Simulation summary

bare (110) face of RuAl, surface Ru atom (bonded to 6 Al and 4 Ru, and to Cl and Mo of the adsorbate; 0.3 Å above the adsorbate-free surface's top heavy atom) beside reacted MoO2Cl2 (split into Cl2MoO (on Al and Ru) and O (on Al and Ru)), coverage 1.00 per nm² | RPBE ΔSCF on r2SCAN+rVV10 geometries (remark: its lab check passed, but had no case like this; other products may be lower) | core-level Ru 3d5/2 binding-energy shift (relative to the substrate's own line): 0.47 eV